aqueous-phase [SiF2(OH)3]− (trigonal bipyramidal, S = 0) was studied in B3LYP-D4/C-PCM with no outer waters, where its internuclear distance between the most positively charged H and the O bonded to it equals 0.968 angstrom, its zero-point vibrational energy (ZPVE) equals 128.3 kJ mol⁻¹ and its silicon coordination number (CN) equals 5. Within B3LYP-D4/C-PCM with no outer waters, aqueous-phase [Ru(C3H2O4)2(H2O)2]− (octahedral, doublet, ligand bound by 4 carboxyl O; ligand, in any protonation state: malonate) is found to have an internuclear distance between the most positively charged H and the O bonded to it of 0.973 angstrom, a zero-point vibrational energy (ZPVE) of 423.2 kJ mol⁻¹ and a ruthenium coordination number (CN) of 6. Within B3LYP-D4/C-PCM with no outer waters, [Sb(C4H4O6)(OH)(H2O)](aq) (seesaw, singlet, ligand bound by 1 alcohol O and 1 carboxyl O, protonated at alcohol O and carboxyl O; ligand, in any protonation state: L-tartrate) is found to have an internuclear distance between the most positively charged H and the O bonded to it of 0.972 angstrom, a zero-point vibrational energy (ZPVE) of 340.6 kJ mol⁻¹ and an antimony coordination number (CN) of 4. Within B3LYP-D4/C-PCM with no outer waters, In(C2F3O2)(H2O)5²⁺ (aq) (octahedral, singlet, ligand bound by 1 carboxyl O; ligand, in any protonation state: trifluoroacetate) is found to have an internuclear distance between the most positively charged H and the O bonded to it of 0.974 angstrom, a zero-point vibrational energy (ZPVE) of 400.7 kJ mol⁻¹ and an indium coordination number (CN) of 6.